AcCl3 (P63/m): calculated and measured properties

Lattice constant c: calculated: r2SCAN 4.567 Å | measured: 4.56 Å (hexagonal)